Computed values

At the PBE0-D3(BJ) level, the gas-phase reaction TiCp(NMe2)3 + HF → TiF(NMe2)3 + CpH (remark: not checked against measurements; the barrier from the reactants' complex may be much higher) shows an activation enthalpy at 298 K (one step, from separated reactants) of 37.3 kJ/mol and an activation entropy at 298 K and 1 bar (one step, from separated reactants) of -149 J/(mol K). According to LC-ωPBE-D3(BJ)/SMD//B3LYP-D4, the aqueous cleavage of the Si-Cl bond of Si(SiH3)3-Cl (a cluster model of silicon after a halogen's etch) by water (helped by F⁻) (3 further explicit waters, etchant at 1 mol/L, direct path with no adduct) (remark: this method missed its lab check; rough, as its top isn't a saddle) has a Gibbs energy barrier at 25 °C (largest rise from the reactants or any minimum reached first, even off the path) of 54.6 kJ/mol and a log10 of the Eyring rate per bond in s⁻¹ (25 °C, 1 mol/L of etchant) of 3.2. According to scalar-relativistic r2SCAN, the F–Ne pair (neutral atoms, isolated) (lowest of the calculated electronic states) has a highest occupied orbital energy (0.3 Å apart) of -4.25 eV, a highest occupied orbital energy (0.35 Å apart) of -5.49 eV, a highest occupied orbital energy (0.4 Å apart) of -4.25 eV, a highest occupied orbital energy (0.45 Å apart) of -3.56 eV, a highest occupied orbital energy (0.5 Å apart) of -3.28 eV and a highest occupied orbital energy (0.6 Å apart) of -2.87 eV. According to DFT (LDA), perovskite CaTiO3 with 2 N for O and 1 O vacancy in 8 formula units (lowest arrangement found, stress-free, space group P1, pseudocubic axes a ≤ b ≤ c) (remark: the same calculation in r2SCAN+rVV10 missed its lab check; the cell is polar, so this may be a frozen ferroelectric's response) has a soft-mode frequency along a of 109 cm-1, a soft-mode frequency along b of 139 cm-1, a soft-mode frequency along c of 73 cm-1, a soft-mode share of the ionic permittivity along a of 0.32, a soft-mode share of the ionic permittivity along b of 0.12 and a soft-mode share of the ionic permittivity along c of 0.65.